Computed values

shorted thin-film capacitor of wurtzite-structured Al0.67Sc0.33N(0001) with Ti-terminated TiN(111) as top and bottom electrodes, 8 cation planes thick, ordered alloy with zigzag chains of the rarer cation, rock-salt TiN strained to fit the film, abrupt single-domain model, polarized from bottom to top, with one N vacancy in the outermost layer at the bottom interface, one per 55 Å², neutral cell, planes counted from the interface that the polarization points away from
functional: r²SCAN+rVV10
remark: not checked against measurements; the electrode is strained by up to 5.6%
cation–anion polar displacement along the film normal in cation plane 7: 0.53 Å
cation–anion polar displacement along the film normal in cation plane 8: 0.57 Å